Simulation summary

HISS+SOC run on ordered Sn0.25Ge0.75Se0.75Te0.25 [R3m, no. 160], (11-20) facet, t_film = 4.0 Å finished: E_vac − E_VBM = 5.38 eV
DFT (PBEsol) run on VPtGa [Cmcm, no. 63] finished: DOS within ~0.4 eV of E_F = 0.876 states/eV per atom, largest atomic spin magnetic moment = 1.264 μB